Computed values

MgPSe3, Bi_Se defect in a sheet, 1 of 24 replaced | rev-vdW-DF2 | net spin moment of the cell: 1 μB | largest spin moment on one atom: 0.428 μB
rhombohedral magnesium hafnate (MgHfO3) (No. 148), neutral V_Hf defect, 40-atom host supercell | r2SCAN+D3(BJ) | net spin moment of the cell: 4 μB | largest spin moment on one atom: 0.723 μB
rhombohedral LiLa2FeO6 (No. 148), neutral O_i defect, 40-atom host supercell | vdW-DF2 (remark: not the ground state) | net spin moment of the cell: 12 μB | largest spin moment on one atom: 2.284 μB
orthorhombic Co25Pb2 (No. 71), near configuration | PBEsol (remark: doubtful) | net spin moment of the cell: 38.22 μB | interaction energy of the pair (negative for attraction): 0.622 eV
wurtzite zinc monoxide, Co_Zn defect, 1 of 24 replaced | r2SCAN | net spin moment of the cell: 3 μB | largest spin moment on one atom: 2.510 μB
orthorhombic Al4P2AsSb (No. 38), neutral V_As defect, 32-atom host supercell | PBEsol (remark: doubtful: the moment doesn't fit the electron count, so bands are partly filled on this k-mesh) | net spin moment of the cell: 0.556 μB | largest spin moment on one atom: 0.040 μB
thortveitite (scandium pyrosilicate) (No. 12), Nb_Si defect, 1 of 8 replaced | EV93 | net spin moment of the cell: 0.999 μB | largest spin moment on one atom: 0.648 μB
tetragonal ZnMn2Te4 (No. 141), Al_Zn defect, 1 of 4 replaced | HISS | net spin moment of the cell: 33 μB | largest spin moment on one atom: 4.531 μB
tetragonal lanthanum orthoarsenate (LaAsO4) (No. 88), Sn_As defect, 1 of 4 replaced | PBEsol | net spin moment of the cell: 1 μB | largest spin moment on one atom: 0.111 μB
trigonal Cd4Zn2S5Se (No. 156), Sb_Cd defect (site 1 of 4), 1 of 12 replaced | r2SCAN (remark: doubtful: the moment doesn't fit the electron count, so bands are partly filled on this k-mesh) | net spin moment of the cell: 0.779 μB | largest spin moment on one atom: 0.202 μB
Ga7AlSe8 (P3m1), neutral Se-on-Ga antisite (site 6 of 7), 48-atom cell | LDA (remark: doubtful: the moment doesn't fit the electron count, so bands are partly filled on this k-mesh) | net spin moment of the cell: 0.854 μB | largest spin moment on one atom: 0.362 μB
rhombohedral magnesium carbodiimide (MgCN2) (No. 166), Ta_Mg defect, 1 of 16 replaced | PBEsol | net spin moment of the cell: 3.001 μB | largest spin moment on one atom: 1.603 μB
LT-TiPtGe, vanadium dopant on a Ti site, 1 of 8 replaced | LDA (remark: doubtful: the moment doesn't fit the electron count, so bands are partly filled on this k-mesh) | net spin moment of the cell: 0.777 μB | largest spin moment on one atom: 0.803 μB
melilite-type Ba2FeGe2O7, Bi_Ge defect, 1 of 8 replaced | mBEEF | net spin moment of the cell: 17 μB | largest spin moment on one atom: 3.814 μB
rhombohedral Ba3Cr2S6 (No. 167), neutral V_Cr defect (site 2 of 2), 44-atom host supercell | r2SCAN+rVV10 (remark: not the ground state) | net spin moment of the cell: 18 μB | largest spin moment on one atom: 2.877 μB
Nb2O5 (P-1), Ge substituting for Nb, 1 in 8 | SOGGA11 | net spin moment of the cell: 1 μB | largest spin moment on one atom: 0.680 μB